First-principles data

Mn2Ni5Si [Pbam] by HSE => electronic density of states near the Fermi level (within about 0.4 eV) 0.206 states/eV per atom, near-EF spin polarization 12.34 %, largest on-site spin moment 3.977 μB
Hf3Ge2 [P4/mbm] by r2SCAN+SOC => electronic density of states near the Fermi level (within about 0.4 eV) 0.607 states/eV per atom
MgLa2Ir4Si3 [C222], Ni_Ir (site 2 of 3), 1 in 12 by HSE => electronic density of states near the Fermi level (within about 0.4 eV) 0.459 states/eV per atom
Ta2VRu5 [Pbam], Hf_V, 1 in 4 by TASK => electronic density of states near the Fermi level (within about 0.4 eV) 0.496 states/eV per atom
B20 PdAl by DFT-LDA => electronic density of states near the Fermi level (within about 0.4 eV) 0.275 states/eV per atom
NbSn4S8Se2 [P-3m1] by vdW-DF2 => electronic density of states near the Fermi level (within about 0.4 eV) 0.202 states/eV per atom
CoPdNi2 [Cm] by r²SCAN => electronic density of states near the Fermi level (within about 0.4 eV) 1.052 states/eV per atom, near-EF spin polarization -67.39 %, largest on-site spin moment 2.077 μB
Y3RhSi3 [P-1], neutral Y vacancy (16-fold site), 28-atom cell by BEEF-vdW => electronic density of states near the Fermi level (within about 0.4 eV) 0.613 states/eV per atom
Pb2VO4 [I4/mmm] by r²SCAN => electronic density of states near the Fermi level (within about 0.4 eV) 0.240 states/eV per atom, near-EF spin polarization 97.80 %, largest on-site spin moment 0.918 μB
Sr2Pt4Ga3Sb [P-4m2], neutral Sb_Ga (5-fold site), 30-atom cell by HSE => electronic density of states near the Fermi level (within about 0.4 eV) 0.318 states/eV per atom
Zr4AlGe7 [C2], neutral V_Ge (site 3 of 5), 48-atom cell by HSE => electronic density of states near the Fermi level (within about 0.4 eV) 0.227 states/eV per atom
Cu2PSe4 [I-42m], S_Se, 1 in 20 by GGA-PBEsol => electronic density of states near the Fermi level (within about 0.4 eV) 0.599 states/eV per atom